Q: What does a mean-field microkinetic model on optB88-vdW//rev-vdW-DF2 (worse than guessing on published processes) give for thermal CoSi2 ALD with the precursor [Co(tmeda)Cl2] pulsed before the co-reactant SiH2I2 on the mixed Co–Si termination of CoSi2(110) (doses: 10 Pa for 2 s then 100 Pa for 10 s, with 5 s purges, tmeda: tetramethylethylenediamine) (remark: this model missed its lab check; growth from the precursor alone may be false; the model has no sink for the precursor's carbon, so any that stays limits growth; some by-products' volatility is assumed; a dose's limit may be the assumed depth at some temperatures)?
A: The lower limit of the ALD temperature window (scanned from 50 to 400 °C) is 225 °C.

Q: What does HISS give for an O dangling bond (backed by three Hf) with Cl in place of the O near the interface of amorphous HfO2 on monolayer MoS2 (z = 1.5 Å into amorphous HfO2, with z = 0 at interface 2) (remark: one site in one model; shallow levels aren't counted)?
A: The lowest-energy charge state throughout the monolayer MoS2 gap is 0.00 e.

Q: What does BEEF-vdW on rev-vdW-DF2 geometries give for an ordered monolayer of the thiol C10H5F17S (R-SH → RS* + H*, R = 1H,1H,2H,2H-perfluorodecyl, H* on a surface anion) on bare β-Ga2O3(010) (2-molecule cell, 2.91 molecules/nm²) (remark: not checked against measurements; the uncoated surface has a lower, rebuilt form)?
A: The SAM formation energy per molecule vs the unfunctionalized surface and gas-phase precursor (negative if exothermic) is -2.83 eV.

Q: What does PBEsol give for P21/c-phase HfO2 with an uncompensated oxygen-vacancy concentration of 3.12% of oxygen sites (Hf32O62 supercell in its lowest-energy orientation, clamped to the 0% biaxially strained (111) plane of the polar phase) (remark: not checked against measurements; the monoclinic phase is strongly distorted)?
A: The energy relative to the polar orthorhombic Pca2_1 film is 41.5 meV per formula unit.

Q: What does CCSD(T)//ωB97X-D3(BJ) give for the reaction of HfCl2F2 with HF to form HfClF3 and HCl in the gas phase (remark: the same calculation in ωB97M-V missed its lab check on activation energies; its basis overbinds saddles with such heavy atoms, so the barrier is probably too low)?
A: The ΔH‡(298 K) relative to separated reactants on the singlet surface is -7.5 kJ/mol.

Task: estimate the RPBE on r2SCAN+rVV10 geometries result for a shorted capacitor of polar (Pca21) HfO2 (001) between W(110) electrodes (8 cation planes thick, bcc W strained to fit the film, abrupt single-domain model, polarization counted from cubic fluorite, with 1 O removed for each outermost cation at its top interface) (remark: not checked against measurements).
Answer: average electron barrier of the two contacts, poled up minus poled down -0.80 eV and energy difference between the two polarisation directions (upward minus downward) 0.57 J m-2

Q: What does r2SCAN on r2SCAN+rVV10 geometries give for intact adsorbed SiMe2(NMe2)2 on clean (110) surface of InP (surface coverage 0.68 nm⁻²)?
A: The vacuum-level shift upon adsorption (vs. the adsorbate-free surface) is -0.88 eV.

Q: What does r2SCAN give for an O interstitial (O_i) in wurtzite AlN (total magnetic moment 1 μB for q = -1 and 0 μB for q = -2, metastable configuration at q = -1) (remark: one charge is never the lowest (negative U); such values missed their lab check)?
A: The E(q = -1, Req of q = -2) − E(q = -1, Req of q = -1) is 0.79 eV, the Huang–Rhys factor S for relaxation in charge state -1 from the geometry of charge state -2 is 16, the effective vibrational energy ħΩ of the charge -1 state along the -1/-2 configuration coordinate is 40 meV, the E(q = -2, Req of q = -1) − E(q = -2, Req of q = -2) is 1.39 eV, the Huang–Rhys factor S for relaxation in charge state -2 from the geometry of charge state -1 is 28 and the effective vibrational energy ħΩ of the charge -2 state along the -1/-2 configuration coordinate is 45 meV.

Task: estimate the HSE06 result for missing O atom near the interface of a HfO2 film on GaAs(110) (2.0 Å deep in a-HfO2 from interface 1 (top (110) surface of GaAs), 3-fold Hf-coordinated site) (remark: one site in one model; this method missed its lab check).
Answer: thermodynamic charge-state transition energy (+1/0) from the valence band top of GaAs 0.51 eV, E_CBM(GaAs) − ε(+1/0) 0.74 eV, +1/0 trap level above the valence band edge of amorphous HfO2 3.97 eV and E_CBM(a-HfO2) − ε(+1/0) 1.58 eV

Task: estimate the DD-PBE0 on HSE06 geometries result for interstitial Rh in wurtzite GaN (P63mc) (charge +2, spin 1/2, about Cs symmetry, nucleus: Rh with 6 N at 2.15 to 2.41 Å and 6 Ga at 2.29 to 2.72 Å, part of the defect and with the most spin) (remark: transition-metal guests' couplings missed their lab check; the orbital term is left out, and may be large).
Answer: isotropic hyperfine constant a_iso of rhodium-103 35.0 MHz and anisotropic ¹⁰³Rh hyperfine constant b (A∥ = a + 2b) -21.2 MHz

Task: estimate the r2SCAN+rVV10 result for polar orthorhombic (Pca21) Hf0.5Zr0.5O2 with Ba on 3.12% of the cation sites and Ta on 6.25% of the cation sites (unstressed, one Zr15Hf14Ta2BaO64 SQS, +P to −P along the lowest unconstrained path located, 32 f.u. switched) (remark: the saddle is unconfirmed).
Answer: V‡ per cation site 33.86 Å^3 and calculated bandgap (at the transition state) 4.16 eV

Q: What does LAK on r2SCAN geometries give for an O atom (bonded to 4 Zn; 2.92 Å from the defect) at interstitial H (charge -1; as H on metal; nearest metals Zn at 1.6 Å, In at 2.2 Å, Zn at 2.4 Å, In at 3.1 Å and Zn at 3.1 Å) in amorphous In-Zn oxide (In:Zn = 1:2) (remark: such values missed their lab check; a learned potential made the glass; usually not the lowest form at this charge)?
A: The nuclear quadrupole coupling constant C_Q of ¹⁷O is -1.52 MHz.

Q: What does RPBE//r2SCAN+rVV10 give for the reaction 1/2 Cl2(g) → Cl(surface) on originally adsorbate-free diamond(100) with rows of non-buckled dimers in 2×1 order, with 15.8 Cl nm⁻² added by adsorption (1.01 nm² slab cell) (remark: r2SCAN+rVV10 missed its lab check on metals; a rebuilt layer, which a real surface needn't reach; r2SCAN+rVV10's magnetism here may be an artefact)?
A: The ΔEr averaged over coverage from 0 to this value is -0.62 eV and the mean differential reaction energy over the coverage step from 11.9 per nm² to this coverage is -0.36 eV.

Q: What does PBEsol give for the band of the Hf-Cl stretch of Cl bonded to Hf and W (mixed with the W-O stretch of O bonded to Hf and two W; one mode per cell) at the reacting site after the step HfCl4 → HfCl3* + Cl* on O/W(110) (2×1), 0.5 ML in threefold hollow sites (1.1 nm² per periodic cell) (remark: such values missed their lab check in r2SCAN+rVV10; the product may have lower forms)?
A: The band position (harmonic approximation) is 302 cm-1.

Q: What does r2SCAN+rVV10 give for the reaction Al-N + H2 → Al-H + H-N of one molecule with one Al-N bond in Al3O3N in the amorphous state (at one 2.04 Å bond picked for a low transition state, with the attacked Al bonded to 1 O and 3 N, and the leaving N to 4 Al at angles of 107°, 110° and 112° to the bond, at the transition state) (remark: a learned potential made the glass; other bonds change too)?
A: The imaginary normal-mode frequency with the remainder of the glass matrix immobilized is 80 cm-1, the leaving-group distance d(Al–N_lg) at the attacked Al is 2.87 Å, the distance between the attacked Al and the attacking H of the molecule is 1.86 Å, the distance of the transferred hydrogen from the incoming molecule's attacking hydrogen is 0.79 Å and the N···H distance (leaving atom to transferred atom) is 1.89 Å.

Q: What does transition-state theory on CCSD(T)//PBE0-D3(BJ) give for the gas-phase reaction NiI2 + H2 → NiHI + HI (remark: not checked against measurements; the saddle lies below the separated products; the program warned about an electronic state; a large T1 diagnostic; oxidative addition wasn't searched)?
A: The decadic logarithm of the rate per molecule (s⁻¹) at T = 200 °C with 100 Pa of the co-reactant is -8.3, the decadic logarithm of the rate per molecule (s⁻¹) at T = 300 °C with 100 Pa of the co-reactant is -5.6 and the decadic logarithm of the rate per molecule (s⁻¹) at T = 400 °C with 100 Pa of the co-reactant is -3.8.

Q: What does RPBE on r2SCAN geometries give for K migration by the vacancy mechanism in ScAl (Pm-3m) (on Al's site, paired with a vacancy of Al) (remark: not checked against measurements; a lower resting form in this method isn't counted; the whole cell distorts, so it may depend on the cell's size; activation energies built on it missed their lab check)?
A: The 3D migration barrier is 2.47 eV and the E_saddle,max (solute hops) − E_min (solute–vacancy pair) is 2.47 eV.

Q: What does r2SCAN with semicore states give for an O atom (bonded to 3 In and 1 Zn at 2.00 to 2.23 Å) in non-crystalline In–Ga–Zn oxide with [In]:[Ga]:[Zn] = 5:1:3 (sample 6, generated by quenching, no defect introduced) (remark: such values missed their lab check; a learned potential made the glass; the sign means little, as η is near 1)?
A: The nuclear quadrupole coupling constant C_Q of ¹⁷O is -1.45 MHz.

Q: What does PBEsol ΔSCF on HSE06 geometries give for a Si atom (bonded to 1 H at 1.47 Å and 3 Si at 2.32 to 2.33 Å; bonded to the added H; 2.1 Å into the Si from the interface) at a Si vacancy with added 4 H (charge 0; 3.4 Å into the Si from the interface) in a stack of SiO2 on Si(001) (model 3) (remark: atoms' shifts narrowly missed their lab check; one small model of the interface; the frozen core made Si's shifts 12% too large in test molecules)?
A: The Si 2p core-level shift relative to the same atom in the defect-free structure is -0.06 eV, the Si 2p core-level shift in the initial-state approximation, with respect to the same atom in the absence of the defect is -0.29 eV and the contribution of final-state screening to the silicon 2p XPS shift compared with the same atom without the defect is 0.23 eV.

Q: What does HSE06-D3(BJ)//r2SCAN+rVV10 give for a neutral Te atom on As's site in clean GaAs(001) with the c(4×4)β reconstruction (in-plane supercell area 1.28 nm²) (remark: r2SCAN+rVV10 missed its lab check; may include the trapping of the dopant's carrier)?
A: The E_seg(8→1) (negative = favourable) is -0.65 eV, the segregation energy from the eighth atomic layer to the second atomic layer (a fourfold site next to two anions) (negative if favourable) is -0.52 eV, the segregation energy from the eighth atomic layer to the second atomic layer (a threefold site next to one anion) (negative if favourable) is -1.11 eV, the segregation energy to the fourth atomic layer, referenced to the eighth layer (negative if favorable) is -0.44 eV and the energy of segregation from the 8th to the 6th atomic layer (negative when favoured) is -0.15 eV.

Task: estimate the HISS result for an O vacancy with added 2 H near the interface of amorphous HfO2 on amorphous Al2O3 (0.1 Å into the amorphous Al2O3 from interface 1) (remark: one site in one model; a lower structure may be missing; the passivant doesn't stay bonded at the defect; includes a wider rearrangement of the stack; not checked against measurements).
Answer: binding energy against dissociation into 2 free H atoms (positive = bound), at EF = EV of amorphous HfO2 11.81 eV and total binding energy with respect to 2 isolated H atoms (positive = stable), Fermi level at the middle of the a-HfO2 band gap 5.46 eV

Task: estimate the HSE06 (relaxed in HSE06) + transition-state theory with r2SCAN prefactors result for the Cl_O defect in a-In-Ga-Zn-O with a cation ratio of In:Ga:Zn = 1:4:1 (site mean) (remark: a learned potential made the glass; not checked against measurements; a lower hop is often missed; one hop doesn't show how mobile it is).
Answer: log10(rate/s⁻¹) of the lowest-barrier Cl hop to a new site, q = +1, T = 100 °C -11.1, log10(rate/s⁻¹) of the lowest-barrier Cl hop to a new site, q = +1, T = 250 °C -4.2 and log10(rate/s⁻¹) of the lowest-barrier Cl hop to a new site, q = +1, T = 400 °C -0.3

Q: What does RPBE at r2SCAN's lattice give for O on As's site next to a vacancy of Ga in zinc-blende GaAs (F-43m) (charge 0, C3v symmetry) (remark: another spin is lower in r2SCAN)?
A: The mean O–Ga distance over 3 neighbors of the defect O atom in a 64-site cell with one k-point is 2.020 Å.

Task: estimate the PBEsol result for the band of the O-H stretch of hydrogen-bonded OH bonded to Si (the higher in wavenumber of 2 such; one mode per cell) at the reacting site after the step Sn-O-H* + HfCl4 → Sn-O-HfCl3* + HCl (earlier: SnCl4 binds at O-H and loses Cl as HCl, then H2O replaces the grafted group's Cl with OH, releasing HCl (three times)) on α-cristobalite SiO2(101) with 4.9 single silanols per nm² (1.6 nm² cell) (remark: the product may have lower forms).
Answer: ⟨d⟩ of the stretching bonds 0.986 Å

Q: What does r2SCAN give for B in an interstitial site at the Ru(0001)/tetragonal MoSi2(110) coincidence interface (ground-state site, 1 solute atom / 1.24 nm², 7:19 surface-cell match, in-plane rotation 4.2°, strain in Ru 1.6% and 1.3%) (remark: an idealized interface, with no sites tried inside the Ru)?
A: The nearest Si neighbour distance from the B solute is 1.96 Å, the nearest Ru neighbour distance from the B solute is 2.01 Å, the nearest Mo neighbour distance from the B solute is 2.32 Å, the net Bader charge of the B solute is -1.23 e and the Voronoi cell volume of the B solute is 9.1 Å^3.

Q: What does r2SCAN give for Ge-doped GaP (F-43m, 6.25% of Ga sites substituted, 1.5×10²¹ cm⁻³) (periodically doped with neutral impurities, r2SCAN cell parameters from before doping, excluding SOC) (remark: not checked against measurements)?
A: The shift of the lowest split CBM level upon doping is -0.178 eV, the lowest-sublevel spectral weight of the split conduction band minimum (CBM) is 80 %, the doping-induced shift of the second-lowest level of the split conduction band edge is 0.157 eV and the Bloch spectral weight of the next-to-lowest level of the split CB edge is 17 %.

Q: What does r2SCAN give for a Si dangling bond (backed by three Si, a centre of the Pb family) with N in place of the Si near the interface of SiO2 on Si0.75Ge0.25(110) strained to Si (1.0 Å into the Si0.75Ge0.25 from interface 1) (remark: one site in one model; not checked against measurements)?
A: The passivation reaction energy (negative if exothermic) exchanging atoms with N2 molecules and Si (Fermi level at mid-gap of Si0.75Ge0.25) is -1.32 eV.

Task: estimate the RPBE//rev-vdW-DF2 result for the elementary step N(CH3)2* → CH3NCH2* + H* on the Al-terminated (110) surface of Al3Ta at a preadsorbed Al coverage of 17.2 nm⁻² (slab cell with a surface area of 1.4 nm²) (remark: the barrier may be too high, as the path starts above the reactants' lowest state; the saddle has no imaginary mode on a rigid slab).
Answer: activation energy from the adsorbed reactant 1.62 eV and ΔETS relative to the clean surface (gas-phase reference for both) 0.43 eV

Q: What does PBE0-D3(BJ)//ωB97X-D3(BJ) give for the gas-phase dissociative ionization e⁻ + NbCl5(SMe2) → NbCl5 + Me2S⁺ + 2 e⁻ (remark: not checked against measurements)?
A: The thermochemical threshold Eth(0 K) is 9.33 eV.

Q: What does G0W0@ωB97X-D3(BJ)//ωB97X-D3(BJ) give for gaseous ReO2Br (name: bromodioxorhenium) (remark: not checked against measurements)?
A: The electron binding energy of occupied level 7, numbered downward from the highest with degenerate levels taken together is 14.7 eV, the electron binding energy of occupied level 8, numbered downward from the highest with degenerate levels taken together is 15.5 eV, the electron binding energy of occupied level 9, numbered downward from the highest with degenerate levels taken together is 15.8 eV, the electron binding energy of occupied level 10, numbered downward from the highest with degenerate levels taken together is 25.2 eV, the electron binding energy of occupied level 11, numbered downward from the highest with degenerate levels taken together is 29.3 eV and the electron binding energy of occupied level 12, numbered downward from the highest with degenerate levels taken together is 29.9 eV.

Q: What does r2SCAN give for the Ca–Nb complex (Ca_Zr–Nb_Zr) in m-ZrO2 (q = -1) (remark: such values missed their lab check)?
A: The defect-induced change in the 1s binding energy of one oxygen atom 4.2 Å from the center of the defect (initial-state model, relative to the perfect crystal) is -0.43 eV.

Task: estimate the LAK on r2SCAN geometries result for a Ga atom (bonded to 6 O; 2.55 Å from the defect) at interstitial H (charge -1; as a hydroxyl; nearest metals Ga at 2.6 Å, In at 2.7 Å, In at 2.7 Å, In at 2.8 Å and Ga at 3.0 Å) in amorphous In-Ga oxide (In:Ga = 2:1) (remark: such values missed their lab check; a learned potential made the glass; it may ionize in a larger cell; metals trap two of the electrons, and in HSE06 such forms are almost never as stable as charge +1; the sign means little, as η is near 1).
Answer: C_Q(⁷¹Ga) 20.3 MHz